First-principles data

r2SCAN ΔSCF on HSE06 geometries gives a Ge atom (bonded to 3 Si at 2.38 to 2.40 Å and 1 Ge at 2.43 Å; 3.8 Å from the defect's centre; 0.7 Å into the Si0.5Ge0.5 from the interface) at a Ge vacancy (charge 0; 3.5 Å into the Si0.5Ge0.5 from the interface) in a stack of pseudomorphic Si0.5Ge0.5/Si(001) (remark: atoms' shifts narrowly missed their lab check; one small model of the interface) a Ge 2p core-level shift relative to the mean binding energy inside defect-free Si0.5Ge0.5 of -0.13 eV.